Simulation summary

clean TiN (100) facet, bis(ethylcyclopentadienyl)ruthenium adsorbed, in-plane cell area 1.16 nm² by r2SCAN+rVV10 (remark: its electronic state is in doubt) -> minimum C(molecule)–Ti(surface) distance 2.78 Å, total Bader charge of the adsorbed molecule -0.08 e